DFT results

| Formula | Space group | Theory | Result |
|---|---|---|---|
| Cu2GdNaF8 | I422 | r²SCAN+U | crystallographic density D_x 5.08 g/cm³; energy above the lowest-energy combination of other phases -4 meV per atom |
| BeRh2Ge | Fm-3m | r²SCAN+rVV10 | crystallographic density D_x 9.85 g/cm³; energy above the lowest-energy combination of other phases 45 meV per atom; E_coh 5.49 eV per atom; D(E_F) 0.27 per eV per atom |